Computed values

formula	symmetry	system	functional	result
SrAgGe	#62	(010) slab	DFT (PBE)	work function φ 3.20 eV
AgBiCl₆	#5	-	vdW-DF3-opt2	ρ_calc 3.78 g/cm^3; E_hull (compound itself excluded from the hull) 71 meV atom⁻¹